* wolframite-type MnMoO4, start: HSE06: G0W0@HSE06 band gap by G0W0 from HSE06 2.85 eV, least direct gap within one spin by G0W0 from HSE06 2.98 eV, splitting of the conduction edge between the spins by G0W0 from HSE06 0.00 eV, splitting of the valence edge between the spins by G0W0 from HSE06 0.00 eV
* CoF6Mg [#148], start: HSE06: G0W0@HSE06 band gap by G0W0 from HSE06 4.87 eV, least direct gap within one spin by G0W0 from HSE06 4.88 eV, splitting of the conduction edge between the spins by G0W0 from HSE06 0.00 eV, splitting of the valence edge between the spins by G0W0 from HSE06 0.00 eV
* Cd2MnTe3 [#156], start: HSE06: G0W0@HSE06 band gap by G0W0 from HSE06 2.34 eV, least direct gap within one spin by G0W0 from HSE06 2.34 eV, splitting of the conduction edge between the spins by G0W0 from HSE06 0.00 eV, splitting of the valence edge between the spins by G0W0 from HSE06 0.00 eV
* In3VO6 [R-3], start: HSE06: G0W0@HSE06 band gap by G0W0 from HSE06 1.93 eV, least direct gap within one spin by G0W0 from HSE06 2.25 eV, splitting of the conduction edge between the spins by G0W0 from HSE06 0.09 eV, splitting of the valence edge between the spins by G0W0 from HSE06 2.34 eV